First-principles data

We ran r2SCAN on a neutral O interstitial in Ta11Ru (space group C2/m) (24-atom cell) and found that its largest host-atom relaxation distance is 0.308 Å.

We ran r2SCAN+D3(BJ)-ATM on a neutral Ag vacancy (6-fold site) in CsAg3Br6 (space group P1) (30-atom cell) (remark: doubtful: the moment doesn't fit the electron count, so bands are partly filled on this k-mesh) and found that its cell spin magnetic moment is 0.719 μ_B and its largest atomic spin magnetic moment is 0.107 μ_B.

When the (100) facet of sodium cadmium titanium oxide (Na2CdTiO4) (space group I-4) (12.7 Å film) is calculated with r2SCAN, the calculated bandgap energy is 2.83 eV.

When copper nickel selenide (CuNi5Se8) (space group F-43m) is calculated with MACE-MPA-0 (machine-learned potential), the bulk modulus B_0 is 87 GPa.